A surface Ti atom (bonded to 5 O, and to Cl of the adsorbate; 1.3 Å below the adsorbate-free surface's top heavy atom; one of 3 alike) beside the adsorbed product of the step TiCl4 → TiCl3* + Cl* on bare r-TiO₂(110) (rutile phase) (coverage 0.87 per nm²) was studied in PBEsol ΔSCF on r2SCAN+rVV10 geometries (remark: its lab check passed, but had no case like this; the product may have lower forms; less sure, as electrons probably drifted into a level that the hole pulls down; less sure for a transition metal in a compound), where its binding energy offset of the titanium 2p3/2 photoemission peak from the substrate's own peak equals 0.10 eV.